According to DFT (PBEsol), Mn3ZnS2Te2 (space group Pm) (+2.4% shear strain between [001] and [010]) has a highest zone-center phonon frequency of the computed cell of 337.4 1/cm, a maximum site-projected spin moment of 4.010 Bohr magnetons, an elastic strain energy of 0.276 meV atom⁻¹ and a tangential stress of 0.163 GPa.